Computed values

When an adsorbed bismuth cluster of 2 atoms on clean GaN(101̄0) (most stable cluster geometry obtained, surface reaction not included) is calculated with HSE06+D3(BJ)//r²SCAN+rVV10 (remark: the same calculation in r2SCAN+rVV10 missed its lab check), the energy gain per atom on clustering of isolated adatoms (positive if clustering is favourable) is 0.72 eV, the dissociation energy for loss of one atom as an isolated adatom is 1.44 eV and the cohesive energy per atom of the adsorbed cluster, including its bonding to the surface, vs. free atoms (positive = bound) is 3.02 eV.